DFT (r2SCAN) gives Be on Si's site at the C core of the 90° Shockley partial in SiC (F-43m) (Burgers vector 1/6⟨112⟩, line along ⟨110⟩, glide plane (111), core structure: glide set, with the double-period reconstruction, one defect per 12.3 Å of line) a shortest bond length of Be at the dislocation core in the 0 charge state of 1.72 angstrom, a net atomic charge of Be at the dislocation core from Löwdin population analysis, charge state 0 of 1.50 e, a distance of the lowest-energy site from the dislocation core centre, charge state 0 of 2.3 angstrom and a Voronoi excess volume, before segregation, of its most favourable core site at charge 0 of -1.2 %.
DFT (r2SCAN) predicts that interstitial Be at the core of the pure screw threading dislocation with b = [0001] in Ga1 N1 (P6_3mc, No. 186) (Burgers vector [0001], line along [0001], lowest core structure found, one defect per 10.4 Å of line) has a d_min(Be–X) in bulk, X = any neighboring atom, charge state +2 of 1.67 angstrom and a Löwdin charge of Be in the bulk, charge state +2 of 1.62 e.